compound  space group  functional  elastic stiffness constant C46 [GPa]
Sr2Al2SiO7  P21  r²SCAN  0.7